Task: estimate the HSE result for neutral Se_S (site 2 of 2) in ordered CdS0.6Se0.4 [C2, monoclinic] (30-atom supercell).
Answer: average outward breathing displacement of the defect's nearest neighbours 0.086 Å and maximum host-atom displacement Δr_max 0.087 Å

Task: estimate the GGA-PBEsol result for a (10-10) slab of GaZn2Y (roughly 7 angstroms thick, using the ordered phase's crystallographic axes, outermost yttrium atoms replaced by dysprosium).
Answer: mean nearest-neighbour distance 2.681 Å, vertical distance between the top and bottom atoms 6.051 Å and distance from a substituent to the closest unsubstituted atom of the slab 2.874 Å

Task: estimate the GGA-PBEsol result for a neutral Sr vacancy (site 1 of 2) in SrPdTe [P-6m2] (36-atom cell).
Answer: mean density of states in a window of roughly ±0.4 eV centred on EF 0.172 states/eV per atom

Q: What does HSE give for SnMn4O8 [C2/m, monoclinic] (remark: not the ground state)?
A: The computed width of the largest electronic gap close to EF is 2.300 eV, the computed occupied-unoccupied gap is 2.300 eV and the largest atomic spin magnetic moment is 3.805 μB.

Q: What does HSE give for a (110)-oriented surface of PdLa3 [Cmcm, orthorhombic] (11.0-Å-thick slab)?
A: The computed energy band gap is 0.00 eV.

Q: What does HSEsol give for a (010)-oriented surface of Ti2HfMg3N6 [C2/m, monoclinic] (4.6-Å-thick slab) (remark: doubtful: it includes the strain energy of another functional's geometry)?
A: The specific surface energy is 3.18 J/m^2.

Task: estimate the DFT-LDA result for Mg4PdZn2 [R-3m] (remark: doubtful: it includes the strain energy of another functional's geometry).
Answer: formation energy from the elements -0.24 eV per atom

Q: What does HSE06+D3(BJ) give for I_S (site 2 of 3) in As2S5 (arsenic pentasulfide) [C2/c, monoclinic] (sublattice concentration 1/20) (remark: doubtful: it includes the strain energy of another functional's geometry)?
A: The substitution energy E_sub is 0.32 eV.

Task: estimate the HSE result for a (001)-oriented surface of MnTiO3 (manganese titanate) [Pnma, orthorhombic] (10.2-Å-thick slab) (remark: not the ground state).
Answer: largest atomic spin magnetic moment 4.573 μB

Q: What does TASK give for a (110)-oriented surface of SnPt8 [I4/mmm, tetragonal] (11.8-Å-thick slab)?
A: The work function φ is 5.22 eV.

Q: What does BEEF-vdW give for a (11-20)-oriented surface of ScYLa2 [R3m, rhombohedral] (3.5-Å-thick slab) (remark: doubtful: it includes the strain energy of another functional's geometry)?
A: The specific surface energy is 1.04 J/m^2.

Q: What does MACE-MPA-0 (machine-learned potential) give for MnY2MgB [P4/mmm, tetragonal]?
A: The bulk modulus B is 43 GPa.

Task: estimate the CAM-B3LYP result for In_Al in AlHg2CuSe4 [I-4, tetragonal] (sublattice concentration 1/4).
Answer: computed width of the largest electronic gap close to EF 3.149 eV and computed occupied-unoccupied gap 3.149 eV

Q: What does PET-OMat-S (machine-learned potential) give for a (110)-oriented surface of AuLaSrGe [F-43m, cubic] (5.3-Å-thick slab)?
A: The specific surface energy is 0.50 J/m^2.

Q: What does HSE give for SnHfMg2O6 [R3, rhombohedral]?
A: The computed width of the largest electronic gap close to EF is 5.740 eV and the computed occupied-unoccupied gap is 5.740 eV.

Q: What does GGA-PBEsol give for the (10-10) surface of RhCo [P-3m1] (9.0 Å film)?
A: The work function φ is 4.80 eV.

Task: estimate the r²SCAN result for Sn_As in NbTaCAs [P-3m1, trigonal] (sublattice concentration 1/8).
Answer: mean density of states in a window of roughly ±0.4 eV centred on EF 0.321 states/eV per atom

Task: estimate the PET-OMat-S (machine-learned potential) result for CoNi2Cu2 [P-3m1] (remark: without LO-TO splitting).
Answer: maximum zone-center phonon frequency (no LO-TO splitting) 283 1/cm

Task: estimate the r²SCAN result for vanadium incorporated on the Ti sublattice in NiTi3Zr3Sb2 [P31m, trigonal] (sublattice concentration 1/9).
Answer: lattice parameter along the a axis 7.370 Å, cell length c 3.691 Å, ⟨dNN⟩ (dopant site, 2-fold coordination) 2.489 Å and relative change in volume per atom -0.674 %

Q: What does SOGGA give for a (010)-oriented surface of InPt2Y [P21/m, monoclinic] (8.7-Å-thick slab) (remark: doubtful: it includes the strain energy of another functional's geometry)?
A: The specific surface energy is 1.56 J/m^2.

Q: What does GAM give for a neutral Ta vacancy in Ti3TaN [Pm-3m] (40-atom cell, from the pure elements) (remark: doubtful: it includes the strain energy of another functional's geometry)?
A: The E_f is 3.37 eV.

Q: What does BEEF-vdW give for Mg7Sn [I4/mmm] (remark: doubtful: it includes the strain energy of another functional's geometry)?
A: The formation energy from the elements is -0.04 eV per atom.

Task: estimate the GGA-PBEsol result for a neutral V vacancy in V2Ni13 [P-1] (30-atom cell).
Answer: average outward breathing displacement of the defect's nearest neighbours -0.022 Å and maximum host-atom displacement Δr_max 0.042 Å

Task: estimate the HSE result for Te_Ga in hexagonal GaYO3 [P63cm, hexagonal] (sublattice concentration 1/6) (remark: doubtful: it includes the strain energy of another functional's geometry).
Answer: substitution energy E_sub 4.89 eV

Task: estimate the GGA-PBEsol result for Al2CaTe4 [P4/nbm, tetragonal].
Answer: single-crystal elastic constant C13 16.35 GPa, single-crystal elastic constant C33 83.87 GPa, single-crystal elastic constant C44 19.04 GPa, isotropic Poisson ratio (VRH) 0.264, vL (polycrystal) 3.362 km s⁻¹ and transverse sound velocity vt of the polycrystalline aggregate 1.904 km s⁻¹

Task: estimate the GGA-PBEsol result for ordered Cd0.5Hg0.5S0.5Se0.5 [P3m1, trigonal].
Answer: lattice parameter along the a axis 4.227 Å, cell length c 13.82 Å, ρ 6.586 g/cm3, mean nearest-neighbour distance 2.561 Å and minimum interatomic distance 2.528 Å

Task: estimate the r²SCAN result for Fe_Ga (site 2 of 3) in AlGa3In3As7 [Cm, monoclinic] (sublattice concentration 1/9).
Answer: substitution energy E_sub 1.54 eV

Q: What does rMS-RPBEl give for a (010) slab of In3ZrHf2 (approximately 13 Å in thickness, {110}-oriented in the parent tetragonal frame, gallium in place of the outermost indium)?
A: The mean density of states in a window of roughly ±0.2 eV centred on EF is 0.663 states/eV per atom.

Task: estimate the DFT-LDA result for Al8Ag7Ni [Pm-3m, cubic] (remark: doubtful: the cell and its end members may not have kept one structure).
Answer: mixing energy relative to NiAl and AgAl in the Pm-3m structure 10.89 meV per atom

Task: estimate the HSE result for Ge_Ga in GaRhRuTa [I-4m2, tetragonal] (sublattice concentration 1/8).
Answer: substitution energy E_sub 0.53 eV

Q: What does GAM give for Fe substituting for W in 2H-WSe2 [P63/mmc] (1 in 8)?
A: The net spin magnetisation per cell is 2.001 μB and the largest atomic spin magnetic moment is 2.436 μB.

Task: estimate the HSE result for a (11-20)-oriented surface of SnAlO3 [P-31m, trigonal] (5.0-Å-thick slab).
Answer: valence band maximum below the vacuum level 7.65 eV